Simulation summary

r²SCAN gives antimony (space group Pm-3m) a ⟨vF⟩ of 16.14 10⁵ m/s.
PBE+D3 predicts that Pb2CGe (space group R3m) (+3.6% shear, axes [0001] and [1-100]) (remark: doubtful) has a ⟨vF⟩ of 8.059 10⁵ m/s.
PBE predicts that AuZn3 (space group R-3m) (remark: doubtful) has a ⟨vF⟩ of 10.82 10⁵ m/s.
LAK predicts that AuSbTeSe (space group R3m) (remark: doubtful) has a ⟨vF⟩ of 9.048 10⁵ m/s.